[r2SCAN] NiAs-type CuSn (10-11) surface in P63/mmc, #194, slab: large: adsorption energy of H by r2SCAN = 0.05 eV, adsorption energy of CO by r2SCAN = -0.58 eV, adsorption energy of H less that of CO by r2SCAN = 0.64 eV
[r2SCAN] HfTiO4 in I41md: density = 7.00 g/cm³, energy above competing phases = 50 meV/atom, cohesive energy = 7.25 eV/atom; vs measured: HfTiO4 (Pbcn): density 7.21 g/cm³
[r2SCAN+rVV10] PtTl6Se2 in R-3: density = 10.03 g/cm³, energy above competing phases = 54 meV/atom, cohesive energy = 3.12 eV/atom, states at Fermi level = 0.06 per eV per atom
[r2SCAN] orthorhombic Cd5 Ge2 N10 Sn3 in Pna21, #33: bulk modulus = 143 GPa
[r2SCAN] rhombohedral As10 Cs3 Ga13 in R-3, #148: shear modulus = 38 GPa, Young's modulus = 91 GPa
[HSE06] Ba4Sr2C9 in C2/m: calculated band gap = 0.85 eV
[r2SCAN] NaCuSnTeSe in Pnma, (101) surface: surface energy = 0.18 J/m²
[r2SCAN] orthorhombic Sc2 Se3 in Fddd, #70: volume = 24.2 Å³ per atom